Simulation summary

PBEsol gives ruthenium atoms randomly occupying rhodium lattice sites in rhodium (Fm-3m) (5.8 per 100 lattice sites) a crystal density of 12.7 g cm⁻³ and a volume change relative to the perfect crystal with the same number of lattice sites (uncertainty at least 0.5 percentage points) of -0.1 %.
r2SCAN+rVV10 gives ZrO2 in the polar orthorhombic Pca2_1 structure with La replacing 3.12% and Sc replacing 3.12% of the cations, charge-balanced by vacancies on 1.56% of the O sites (stress-free, one quasi-random Zr30LaScO63 cell) a crystal density of 5.974 g cm⁻³ and an effective IR-active phonon frequency of 299 cm^-1.
PBEsol gives copper atoms randomly occupying titanium lattice sites in titanium nitride (Fm-3m) (2.9 per 100 lattice sites, or 6% of the Ti sites) a crystal density of 5.58 g cm⁻³ and a volume change relative to the perfect crystal with the same number of lattice sites (uncertainty at least 0.5 percentage points) of 0.1 %.
r2SCAN+rVV10 gives polar orthorhombic (Pca21) HfO2 with Sr on 6.25% of the cation sites and Mo on 6.25% of the cation sites (stress-free, one quasi-random Hf28Sr2Mo2O64 cell) a crystal density of 9.845 g cm⁻³ and an effective IR-active phonon frequency of 283 cm^-1.
PBEsol gives fluorine atoms randomly occupying nickel lattice sites in nickel monoaluminide (Pm-3m) (6.1 per 100 lattice sites, or 12% of the Ni sites) (remark: many defects may have changed form on relaxing) a crystal density of 5.62 g cm⁻³ and a volume change relative to the perfect crystal with the same number of lattice sites (uncertainty at least 0.5 percentage points) of 2.1 %.
r2SCAN+rVV10 gives amorphous-phase La2Hf2O7 (over 5 cells of 110 atoms) (remark: a learned potential made the glass) a density of 7.75 g/cm³.
r2SCAN+rVV10 predicts that amorphous-phase MgAl2O4 (over 5 cells of 105 atoms) (remark: a learned potential made the glass) has a density of 3.10 g/cm³.
PBEsol gives cobalt atoms randomly occupying aluminum lattice sites in cobalt aluminide (Pm-3m) (2.8 per 100 lattice sites, or 6% of the Al sites, begun with parallel moments) a crystal density of 6.51 g cm⁻³ and a volume change relative to the perfect crystal with the same number of lattice sites (uncertainty at least 0.5 percentage points) of -0.3 %.